DFT results

r²SCAN+U gives manganese(II) orthosilicate olivine (absolute temperature 600 K) a median free path of the heat carriers of 8.8 nm, a median phonon group velocity (heat-carrying modes) of 3.2 km s⁻¹ and a median lifetime of the phonons responsible for heat conduction of 2.3 ps.

r²SCAN + spin-orbit coupling gives p-type conduction in BiCuBa [P6₃/mmc, No. 194] (remark: The undoped crystal's own electrons and holes change the coefficient by 10 μV/K or more up to 10²⁰ per cm³ at 300 K, up to 10²⁰ at 600 K and up to 10²⁰ at 900 K, and the second set's often at heavier doping and lower temperature too. Those values, of which some even have their sign reversed, hang on the overlap, and on giving electrons and holes the same relaxation time. r2SCAN can close a real gap) a 600 K Seebeck coefficient when doped to 1e+18 carriers per cubic centimeter of -21 μV K⁻¹, a 600 K Seebeck coefficient when doped to 1e+19 carriers per cubic centimeter of -18 μV K⁻¹, a 600 K Seebeck coefficient when doped to 1e+20 carriers per cubic centimeter of 17 μV K⁻¹ and a 600 K Seebeck coefficient when doped to 1e+21 carriers per cubic centimeter of 29 μV K⁻¹.

r2SCAN gives fluor-topaz (Al₂SiO₄F₂) (absolute temperature 300 K) a third-order anharmonic force in classically sampled thermal configurations as a percent of the harmonic force of 12, a four-phonon percentage of the total scattering rate of heat-carrying phonons of 3 and a percent of lattice heat conduction due to interband phonon tunneling of 3.

r2SCAN predicts that AlNiNd₃S₇ [P6₃, No. 173] (absolute temperature 600 K) has a wavenumber below which vibrational modes carry 50% of the heat current of 37 cm^-1 and a wavenumber below which vibrational modes carry 90% of the heat current of 85 cm^-1.

r²SCAN + spin-orbit coupling gives famatinite Cu₃SbS₄ (remark: The undoped crystal's own electrons and holes change the coefficient by 10 μV/K or more up to 10²¹ per cm³ at 300 K, up to 10²¹ at 600 K and up to 10²¹ at 900 K, and the second set's often at heavier doping and lower temperature too. Those values hang on the overlap, and on giving electrons and holes the same relaxation time. r2SCAN can close a real gap. HSE06 gives these bands a gap of 0.43 eV) a S_undoped(300 K) with DOS scattering of -10 μV K⁻¹, a S_undoped(600 K) with DOS scattering of -8 μV K⁻¹ and a S_undoped(900 K) with DOS scattering of -1 μV K⁻¹.

r²SCAN + spin-orbit coupling predicts that cadmium tetraphosphide (CdP₄) [P2₁/c, No. 14] (remark: The undoped crystal's own electrons and holes change the coefficient by 10 μV/K or more up to 10¹⁹ per cm³ at 900 K, and the second set's often at heavier doping and lower temperature too. Those values hang on the gap, and on giving electrons and holes the same relaxation time. r2SCAN usually makes a gap too narrow. HSE06 gives these bands a gap of 1.03 eV) has a σ/τ in the direction of maximum conductivity at zero doping and T = 300 K of 1.4e-05 ×10¹⁸ per Ω m s, a σ/τ in the direction of maximum conductivity at zero doping and T = 600 K of 0.017 ×10¹⁸ per Ω m s, a σ/τ in the direction of maximum conductivity at zero doping and T = 900 K of 0.25 ×10¹⁸ per Ω m s, an electrical conductivity divided by relaxation time (undoped, second-best conducting axis, 300 K) of 8.4e-06 ×10¹⁸ per Ω m s, an electrical conductivity divided by relaxation time (undoped, second-best conducting axis, 600 K) of 0.0097 ×10¹⁸ per Ω m s and an electrical conductivity divided by relaxation time (undoped, second-best conducting axis, 900 K) of 0.16 ×10¹⁸ per Ω m s.

r2SCAN gives titanium monosilicide (TiSi) [Cmcm, No. 63] a plasma frequency ωp of 3.1 eV, an rms electron speed at EF of 0.42 ×10⁶ m/s, a ħω_ln of 29 meV, an Allen–Dynes root-mean-square phonon frequency ω2 of 34 meV, a λ⟨(ħω)²⟩ of 180 meV² and a phonon energy at 50% of the integrated e-ph coupling strength λ of 29 meV.

r²SCAN+rVV10 gives 3R-MoSeS [R3m] (at 300 K) a wavenumber below which vibrational modes carry 50% of the heat current of 81 cm^-1 and a wavenumber below which vibrational modes carry 90% of the heat current of 141 cm^-1.